| Formula | Space group | System | Theory | Remark | Result |
|---|---|---|---|---|---|
| ordered Hf0.5Zr0.5O2 | Pc, No. 7 | tantalum atom occupying a hafnium lattice site paired with a vacant oxygen site, polar orthorhombic phase, Hf and Zr in alternate (001) planes, charge -2, spin 1/2, on the O site with 1 Hf and 2 Zr at a mean 2.11 Å, about C1 symmetry, nucleus: Hf with 7 O at 2.05 to 2.27 Å, 3.45 Å from the atom with the most spin | r2SCAN on HSE06 geometries | - | integrated spin magnetization in the atom's Voronoi volume 0.001 electrons |
| reactant complex of the gas-phase ligand exchange SiH3N(CH3)2 + Ga(CH3)3 → SiH2(CH3)(N(CH3)2) + GaH(CH3)2 | - | singlet state | ωB97X-D3(BJ) | - | entropy minus the summed entropies of the isolated reactants, all at 1 bar and 298 K -193.1 J/(mol K); N–Ga bond length (additional bond between the reactants) 2.19 angstrom; N-Ga MBO (additional reactant–reactant bond) 0.31; Hirshfeld fragment charge (first reactant) 0.25 e |
| Al(CH3)3* → Al(CH3)2* + CH3* on Mo(321) precovered with 5.4 Al atoms/nm² | - | simulation cell of 1.11 nm² in the surface plane | harmonic transition-state theory on RPBE//rev-vdW-DF2 | the barrier may be too low, as DFT didn't follow the whole path; may be too fast, as any rise to the separated fragments isn't counted | common logarithm of the reaction probability per molecule striking the surface from the gas at 300 °C -3.8 |
| orthorhombic AlLuSi | Cmcm, No. 63 | - | r2SCAN with spin–orbit coupling + Boltzmann transport | the same calculation in r2SCAN missed its lab check | a-axis phonon-limited resistivity at 373 K 13.8 μΩ cm; electron-phonon resistivity at 373 K along [010] 34.2 μΩ cm; electron-phonon resistivity at 373 K along [001] 17.8 μΩ cm; directionally averaged electron-phonon resistivity at 373 K 19.0 μΩ cm |
| low quartz SiO2(0001) with 9.7 F per square nanometre | - | etch step (*O)2SiF2 + Cl2(g) → (*O)SiClF2 + *OCl (Cl2 breaking the Si-O back bond), lateral cell area of 1.44 nm² | transition-state theory on ωB97M-V//r2SCAN+rVV10 with a CCSD(T) cluster correction | r2SCAN+rVV10 missed its lab check on barriers; a lower path may exist | log10(rate/s⁻¹) per free site, from the gas at 1 Torr and 25 °C -50.9; log10(rate/s⁻¹) per free site, from the gas at 1 Torr and 250 °C -28.2; log10(rate/s⁻¹) per free site, from the gas at 1 Torr and 600 °C -16.0; log10(k/s⁻¹) from the adsorbed state at 25 °C -43.9; log10(k/s⁻¹) from the adsorbed state at 250 °C -20.2 |
| monoclinic Al7BN8 | Cm, No. 8 | interstitial chromium, chemically ordered alloy | r2SCAN with HSE06 band edges | a lower state may be missing; less sure for a partly filled d or f shell; an unsure finite-size correction; the host's gap may be too narrow | trap level Et − Ev (3+/+) 2.18 eV; trap depth Ec − Et (3+/+) 2.90 eV |
| Zn at the bcc W Σ5 (310)[001] symmetric tilt GB | - | solute concentration at the boundary of 1 atom/0.79 nm² | r2SCAN | only its sign was checked against measurements | ΔW_sep per solute atom (Rice-Wang), solute at the most stable site of either fracture surface, negative for embrittlement -1.90 eV; areal change in separation energy caused by the solute, for the most favorable site on either fracture surface -0.38 J m⁻² |
| rhombohedral GaInZnO4 | R3m, No. 160 | boron atom occupying an indium lattice site, charge state +3, 1 unpaired e⁻, B relaxed off-site, ordered model, free-carrier scattering excluded, Nd = 1×10²⁰ cm⁻³, averaged over directions | PBEsol (partly with r2SCAN force constants) + T-matrix and Boltzmann transport | the same calculation in r2SCAN missed its lab check on dopants that give free carriers; the defect's scattering is probably a little low; leaves out scattering by the defect's spin or reorientation; the real, disordered material conducts heat much less well; probably a little high, from the phonon mesh | decrease in the lattice contribution to the thermal conductivity at 300 K 38 %; increase in thermal resistivity at 300 K 27 m K/kW |
| cuprite Cu2O | - | sodium atom occupying a copper lattice site paired with interstitial hydrogen, most favourable atomic arrangement for each defect charge | HSE06 | the supercell may bias an open shell's anisotropy; not checked against measurements | defect level E(+1/0) − Ev, hydrostatic strain with ΔV/V₀ = +1.5% 0.954 eV; defect level (+1/0) above Ev with -2% biaxial strain in the (001) plane, in the energetically preferred orientation 0.861 eV; defect level (+1/0) above Ev with +2% biaxial strain in the (001) plane, in the energetically preferred orientation 0.876 eV; CTL (+1/0) from the valence band edge at -1% strain, [110] uniaxial loading, most favourable orientation 0.896 eV; CTL (+1/0) from the valence band edge at +1% strain, [110] uniaxial loading, most favourable orientation 0.933 eV |
| interstitial carbon close to the interface of nitridated SiO2 on the polar faces of 4H-SiC | - | 1.8 Å into the amorphous SiO2 from interface 1, the Si face, (0001), of 4H-SiC against nitrided SiO2, bonded to 1 C + 1 H at charge +2, bonded to 1 C + 2 Si at charge -2 | HISS | one site in one model; the defect moves or rebonds away from this site; the same calculation in HSE06 missed its lab check | effective Hubbard correlation energy U of the defect at charge 0 2.94 eV |
| bare tetragonal SrTiO3(001), TiO2-ended | - | etch step CH2F2(g) → CH2F (on 1 O and 1 Ti) + F (on 1 Ti) (CH2F2 breaking its C-F bond), 1.21 nm² cell | transition-state theory on rev-vdW-DF2//r2SCAN+rVV10 | not checked against measurements | log10(rate/s⁻¹) per free site, from the gas at 1 Torr and 25 °C -11.1; log10(rate/s⁻¹) per free site, from the gas at 1 Torr and 250 °C -5.9; log10(rate/s⁻¹) per free site, from the gas at 1 Torr and 600 °C -2.9; log10(k/s⁻¹) from the adsorbed state at 25 °C -7.1; log10(k/s⁻¹) from the adsorbed state at 250 °C 1.3; log10(k/s⁻¹) from the adsorbed state at 600 °C 5.8 |
| amorphous oxide with a metal composition of In:Ga:Zn = 10:1:1 | - | O atom (bonded to 3 In; 2.93 Å from the defect) at interstitial H (charge -1; as a hydroxyl; nearest metals In at 2.3 Å, Zn at 2.4 Å, In at 2.5 Å, In at 2.7 Å and In at 2.9 Å) | r2SCAN | such values missed their lab check; a learned potential made the glass; it may ionize in a larger cell; metals trap two of the electrons, and in HSE06 such forms are almost never as stable as charge +1; includes a lasting rearrangement of the glass | nuclear quadrupole coupling constant C_Q of ¹⁷O 5.33 MHz; EFG tensor asymmetry 0.09 |